Computed values

The (11-20) surface plane of AgAsSr (P6_3/mmc, hexagonal) (4.4-Å-thick slab) was studied in LDA, where its E_vac − E_VBM equals 4.04 eV.

The (11-20) surface of beta-NaS (P63/mmc) (11.3 Å film) was studied in PBE, where its surface energy σ equals 0.39 J/m^2.